Computed values

Calculations on TaMnIrNi (Pmmm) with PET-OMat-S (machine-learned potential) (remark: without LO-TO splitting) yield a highest phonon wavenumber at q = 0 (without LO–TO splitting) of 252 cm^-1.
Calculations on Mn5Pd (No. 164) with PBEsol (remark: doubtful; without LO-TO splitting) yield a highest phonon wavenumber at q = 0 (without LO–TO splitting) of 305 cm^-1.
With PBEsol, we obtain for Nb4Ni3 (No. 191) (remark: without LO-TO splitting) a highest phonon wavenumber at q = 0 (without LO–TO splitting) of 339 cm^-1.
With MACE-MPA-0 (machine-learned potential), we obtain for CoCuNi (No. 129) (remark: without LO-TO splitting) a highest phonon wavenumber at q = 0 (without LO–TO splitting) of 247 cm^-1.